DFT results

compound; symmetry; case; theory; remark; result
yttrium substituted for hafnium and complexed with one oxygen vacancy at the head-to-tail 90° (011) domain boundary in orthorhombic HfO2 (space group Pca21); -; a twin that exchanges b and c, by the operation (a,c,b), charge +1, defect at (0, 0, 0) and (0.25, -0.25, -0.25) of the non-polar parent's cell, 3-fold O site, one defect per 74 Å² of wall; r2SCAN+rVV10; -; "distance from Y to its nearest bonded neighbor at the lowest-energy domain-wall site 2.11 Å; Bader atomic charge of Y in the minimum-energy configuration at the domain wall 2.22 e; d_min(Y) in the preferred domain 2.12 Å; net atomic charge of Y from Bader analysis, preferred domain 2.22 e"
scission of the Si-N bond of SiH(OH)2-NHSiH3 (a Si3N4 model cluster) by HF2⁻ in aqueous solution; -; 1 M etchant, 3 more waters treated explicitly, associative channel, distinct from the lowest-lying path found; ωB97M-V/SMD//B3LYP-D4; "this method missed its lab check; ωB97M-V's Si-N barriers are far below those from measured etch rates"; largest free energy barrier at 25 °C measured from the reactants or any preceding minimum 63.2 kJ/mol
perovskite-phase CaTiO3; -; (111) film clamped to the lattice of SrRuO3, space group Pc, pseudocubic axes a ≤ b ≤ c, single domain at 0 K and fixed strain; PBEsol; "the same calculation in r2SCAN+rVV10 missed its lab check; the field probably drives it into or near another form; the cell is polar, so this may be a frozen ferroelectric's response; r2SCAN+rVV10 overestimates undoped CaTiO3's permittivity"; "cross-plane relative permittivity εr from the D–E chord between ±1 MV/cm 223; out-of-plane induced polarization at 1 MV/cm (stiffer sense) 11.08 μC cm⁻²; stored energy density at an out-of-plane field of 1 MV/cm in the stiffer direction 5.20 J/cm³"
YF3 bulk; Pnma; etch reaction YF3(s) + 2 HNMe2(g) → YF(NMe2)2(g) + 2 HF(g); rev-vdW-DF2//r2SCAN+rVV10; only r2SCAN+rVV10 has a lab check's verdict; energy of the overall reaction per atom removed 6.87 eV
gas-phase reaction SiCpH3 → SiCpH2 + H; -; -; a collision-limit estimate on CCSD(T)//PBE0-D3(BJ); not checked against measurements; "upper-bound log10 k(p→∞) at 200 °C, with k in s⁻¹ -25.3; upper-bound log10 k(p→∞) at 300 °C, with k in s⁻¹ -17.9; upper-bound log10 k(p→∞) at 400 °C, with k in s⁻¹ -12.7"
gas-phase dissociation Ge(allyl)Me3⁺ → GeMe3 + allyl⁺; -; -; ωB97M-V//ωB97X-D3(BJ); not checked against measurements; dissociation energy at 0 K 2.85 eV
Si0.5Ge0.5(100)-(2×1), with one F on each dimer atom; -; etch step (*Ge)2(*GeF)SiF + F(g) → (*Ge)2SiF2 + *GeF• (F• breaking the Si-Ge dimer bond, from the Si side), bonded neighbors of one Si in the initial state: F (1.59 Å), Ge (2.38 Å), Ge (2.39 Å), Ge (2.46 Å), lateral cell area 1.22 nm²; r2SCAN+rVV10; one random arrangement of the alloy; zero-point contribution to the reaction energy, referenced to the separated reactants and taken to the product 0.06 eV
amorphous In-Ga-Zn-O (In:Ga:Zn = 1:2:1); -; "Ga atom (bonded to 5 O; to 4 O without the defect; 3.86 Å from the defect) at an O vacancy holding one H (charge +1; as H on metal; the missing O was bonded to 3 Ga; nearest metals Ga at 1.7 Å, Ga at 2.7 Å, Zn at 3.2 Å, Ga at 3.3 Å and Zn at 3.5 Å)"; HSE06 on r2SCAN geometries; "such values missed their lab check; a learned potential made the glass"; ⁷¹Ga NMR quadrupolar coupling parameter C_Q 14.1 MHz
B-alloyed AlN in the layered hexagonal phase (layers held flat, 16.7% B on cation sites, ordered in full columns along c); -; Al40B8N48 supercell, zero stress; HSE06 on r2SCAN+rVV10 geometries; not checked against measurements; energy relative to the wurtzite phase 395.2 meV per formula unit
amorphous In-Ga-Zn-O (In:Ga:Zn = 4:1:1); -; "Zn atom (bonded to 4 O; 2.71 Å from the defect) at an O vacancy holding two H (charge +2; as one H on metal and a hydroxyl; the missing O was bonded to 3 In and 1 Ga; nearest metals In at 2.2 Å, In at 2.2 Å, In at 2.3 Å, Ga at 2.4 Å and In at 3.1 Å)"; r²SCAN; "such values missed their lab check; a learned potential made the glass"; "C_Q(⁶⁷Zn) 15.6 MHz; electric field gradient asymmetry parameter 0.65"
TiO2 (amorphous, 4.1 OH/nm²) with the adsorbate from Ru(dmbd)(CO)3 → Ru(dmbd)(CO)2* + CO; -; reaction Ru(dmbd)(CO)2* + H2 → Ru(dmbd)(CO)2(H2) (which leaves the surface), A = 1.46 nm², P = 10 Pa; transition-state theory on r2SCAN+rVV10; "not checked against measurements; one patch of a glass that a learned potential made"; "Arrhenius activation energy of the surface reaction starting from the adsorbed state at 250 °C 0.63 eV; log10 of the forward prefactor in s⁻¹ at 250 °C, with the adsorbed state as the initial state 12.9; log10 of the forward rate constant from the adsorbed state (s⁻¹) at 250 °C 6.8; log10 of the reverse rate constant in s⁻¹ at 250 °C 8.8; −kB d ln k_des/d(1/T) of the gaseous product at 250 °C 0.68 eV; log10 A (s⁻¹) for desorption of the gaseous product at 250 °C 18.0"
SiCl2N(CH3)2* dissociation to SiClN(CH3)2* + Cl* over the hexagonal MoSi2(10-11) surface with Si termination; -; -; rev-vdW-DF2; not checked against measurements; ΔEr (each adsorbed species calculated separately) -0.63 eV
gaseous CHClI; -; name: chloroiodomethyl radical; r2SCAN-D4//ωB97X-D3(BJ); -; adiabatic IP 8.04 eV
reaction Al(CH3)2(Cp)* → Al(CH3)(Cp)* + CH3* on Al-terminated θ-CuAl2(001); -; -; RPBE//rev-vdW-DF2; "this method puts whole depositions too far uphill; a bond is so stretched that an adsorbate may be little more than its pieces"; ΔEr (each adsorbed species calculated separately) -0.60 eV
otherwise hydrogen-covered germanium (001)-(2×1) surface; -; reaction PH2C(CH3)3(g) → PHC(CH3)3* + H* (dissociative adsorption) at the two atoms of one dimer (bare Ge and bare Ge), periodic surface cell, 2.56 nm²; HSE06-D3(BJ)//r2SCAN+rVV10; r2SCAN+rVV10 missed its lab check on barriers; "ΔE‡ (from the adsorbed state) 0.91 eV; ETS − E(separated reactants) -0.75 eV; reverse barrier 1.28 eV"
gaseous LaH(OMe)2; -; name: hydridodimethoxolanthanum; ωB97X-D3(BJ); -; zero point energy (ZPE) 2.339 eV
gaseous BMe2Et; -; name: ethyldimethylborane; ωB97M-V without VV10//ωB97X-D3(BJ); -; dipole moment 0.05 D
gallium monophosphide; -; In dopant on a Ga site, neutral point defects, number density 1·10²⁰ cm⁻³; r2SCAN + T-matrix and Boltzmann transport; this method missed its lab check; "phonon thermal conductivity degradation (T = 300 K) 51 %; thermal resistivity increment ΔW (300 K) 9.8 m K/kW"
HCl adsorbed on Ir(111) with an Cl precoverage of 7.8 nm⁻²; -; cell cross-section 1.03 nm^2; rev-vdW-DF2; the search may have missed a lower arrangement of the layer; "net Bader charge of the adsorbate -0.02 e; change in surface work function after adsorption 0.29 eV; wavenumber of the stiffest harmonic adsorbate mode 2620 cm^-1"
CHCHCHC* + O* -> CCHCHC* + OH* on Ru (10-11); -; -; r2SCAN+rVV10//rev-vdW-DF2; not checked against measurements; ΔEr (each adsorbed species calculated separately) 0.08 eV
amorphous In-Ga-Zn oxide (In:Ga:Zn = 1:1:4); -; Ga atom (bonded to 4 O at 1.84 to 1.90 Å), defect-free, quenched sample 1; r²SCAN; "such values missed their lab check; a learned potential made the glass"; "⁷¹Ga NMR quadrupolar coupling parameter C_Q 32.8 MHz; electric field gradient asymmetry parameter 0.10"
Sn-doped, O-deficient polar orthorhombic Pca2_1 HfO2 with Sn on 3.12% of cation sites and uncompensated vacancies on 3.12% of O sites; -; fully relaxed (zero stress), one Hf31SnO62 SQS realization, single ferroelectric domain, Voigt axes 1 ∥ long lattice vector and 3 ∥ P counted from fluorite; LDA; not checked against measurements; "elastic stiffness coefficient c11 (Voigt notation) 402 GPa; elastic stiffness coefficient c22 (Voigt notation) 388 GPa; elastic stiffness coefficient c33 (Voigt notation) 387 GPa; elastic stiffness coefficient c23 (Voigt notation) 131 GPa; elastic stiffness coefficient c13 (Voigt notation) 127 GPa; elastic stiffness coefficient c12 (Voigt notation) 157 GPa"
slab model of the orthorhombic Pca21 HfO2 (101) surface (free-standing, 8 cation layers); -; [001] polar axis, 1×2 in-plane cell, 3 OH⁻ per 73 Å² cell bound to the positive side, each balanced by one H⁺ bound to the negative side; LDA on r2SCAN+rVV10 geometries; "not checked against measurements; sensitive to the arrangement of H"; vacuum level offset ΔE_vac (positive polar face minus negative polar face) 0.78 eV
amorphous In-Ga-Zn-O (In:Ga:Zn = 2:1:2); -; "In atom (bonded to 5 O; 3.98 Å from the defect) at an O vacancy (charge 0; the missing O was bonded to 1 In, 1 Ga and 2 Zn; nearest metals Zn at 1.5 Å, Ga at 1.7 Å, In at 1.9 Å, Zn at 2.6 Å and Zn at 3.6 Å)"; HSE06 on r2SCAN geometries; "such values missed their lab check, which had only other elements; a learned potential made the glass"; ¹¹⁵In C_Q 292 MHz
CH3C(CH)O* → CH3C(C)O* + H* on Ni(111); -; -; harmonic transition-state theory on optB88-vdW//rev-vdW-DF2; the same calculation in rev-vdW-DF2 missed its lab check on barriers; "lg(k_fwd/s⁻¹) at 200 °C 7.4; lg(k_fwd/s⁻¹) at 300 °C 8.5; lg(k_fwd/s⁻¹) at 400 °C 9.2; log10 of the reverse rate constant in s⁻¹ at 300 °C, per site at unit coverages 7.9"
amorphous InGaZnO4 capped with amorphous Al2O3; -; "Ga atom (bonded to 3 O at 1.83 to 1.98 Å and 1 N at 1.89 Å; bonded to the added N; 3.9 Å into the amorphous InGaZnO4 from the interface) at an O vacancy with added N (charge -1; 2.5 Å into the amorphous InGaZnO4 from the interface) in a stack"; r2SCAN ΔSCF on HSE06 geometries; "atoms' shifts narrowly missed their lab check; one small model of the interface; includes a wider rearrangement of the stack"; Ga 2p chemical shift relative to the same atom in the absence of the defect -0.63 eV
amorphous SiO2 surface at a coverage of 4.1 OH per nm²; -; "C atom (in C3H9HfNO; bonded to 3 H and C) of the adsorbed product of the step (O)2Hf(NEtMe)2* + H2O → (O)2Hf(NEtMe)(OH)* + HNEtMe (earlier: Hf(NEtMe)4 binds at O-H and loses NEtMe as HNEtMe, then the grafted group loses NEtMe as HNEtMe to another O-H), coverage = 0.69/nm2"; r2SCAN ΔSCF on r2SCAN+rVV10 geometries; "not checked against measurements; one small patch, and a learned potential made the glass; the surface is metastable, as it has a lower form; the product may have lower forms"; "BE(C 1s) − BE(C 1s of C bonded to 3 H and one C in Hf(NEtMe)4 gas) -0.13 eV; initial-state part of the C 1s shift (relative to C bonded to 3 H and C in gaseous Hf(NEtMe)4) 0.38 eV; final-state (screening) part of the C 1s shift (relative to C bonded to 3 H and C in gaseous Hf(NEtMe)4) -0.51 eV"
adsorbed Al(CH3)2 on Cu(111); -; -; rev-vdW-DF2; -; "net Bader charge of the adsorbate 0.52 e; adsorbate-induced work function change, one adsorbate per 0.9 nm² -0.22 eV; wavenumber of the stiffest harmonic adsorbate mode 3003 cm^-1"
fluorinated β-Ga2O3(010), with 11.6 F per nm²; -; reaction Ga* + 3 F* + N2H4(g) → Ga vacancy + GaF3(N2H4)(g) at a top Ga atom (originally bonded to 3 F and 2 O), 1.37 nm² cell; rev-vdW-DF2//r2SCAN+rVV10; "not checked against measurements; the surface is metastable, as it has a lower form"; energy of the overall reaction per atom removed 2.39 eV
gas-phase reaction WOF4 + HCl → WOClF3 + HF; -; -; ωB97X-D3(BJ); -; "Δ‡S at 298 K and 1 bar (singlet PES, referenced to separated reactants) -143.2 J/(mol K); ZPE contribution to ΔH‡ relative to the separated reactants on the singlet surface 3.6 kJ/mol"
gas-phase silylation Ru(C2H5)Cp(CO)2 + SiH4 → Ru(C2H5)(SiH3)(CO)2 + CpH; -; -; ωB97M-V//ωB97X-D3(BJ); -; "Eckart tunneling correction factor for the highest transition state at 100 °C 1.9; Eckart tunneling correction factor for the highest transition state at 200 °C 1.5; Eckart tunneling correction factor for the highest transition state at 300 °C 1.3; Eckart tunneling correction factor for the highest transition state at 400 °C 1.2"
gallium monoarsenide; -; Cr dopant on a Ga site, spin state with total moment 2 μB for defect charge +1 and 3 μB for defect charge 0; HISS; may be a broken-symmetry spin state; "offset ΔQ of the potential energy curve minima for charge states +1 and 0 2.52 amu^½ Å; maximum displacement of any atom between the q = +1 and q = 0 geometries 0.13 Å"